Simulation summary

GGA-PBEsol run on InAl4P3Bi2 (space group R3m) finished: elastic stiffness constant C44 = 24.60 GPa, Hill-averaged Poisson ratio = 0.299, speed of sound (longitudinal, polycrystalline) = 4.450 km/s, aggregate shear-wave velocity VS = 2.384 km/s, elastic Debye temperature θD = 269.0 K
HSE run on Mg2VAs3 (space group Cmc21) finished: average electron effective mass = 0.71 mₑ
r²SCAN run on BaPt2Cu4 (space group I4/mmm) finished: DOS within ~0.2 eV of EF = 0.364 states/eV per atom
GAM run on RbAgTe (space group P63/mmc) finished: ΔEf = -0.57 eV atom⁻¹
DD-RSH-CAM run on CaCdOTe (space group P63mc) finished: theoretical energy band gap = 1.78 eV
AM05 run on CaZnAl2 (space group R-3m) finished: DOS within ~0.2 eV of EF = 0.437 states/eV per atom, average Fermi velocity = 6.445 10⁵ m/s
vdW-DF run on YMnPb (space group P63/mmc), on the lattice of ScMnPb finished: net magnetic moment μ = 0.96 μ_B/atom
r2SCAN+SOC run on MgMo2O4 (space group Fd-3m), at 3 GPa finished: mean atomic volume = 10.9 Å³ per atom